Calculated properties

At the AM05 level, Cu2GeSSe2 (Imm2) shows a density of states within about 0.2 eV of the Fermi energy of 0.178 states/eV per atom.
At the rSCAN level, Ru (+3% uniaxial strain along [11-20], other dimensions held) shows a density of states within about 0.2 eV of the Fermi energy of 0.802 states/eV per atom and a mean Fermi speed of 6.513 10⁵ m/s.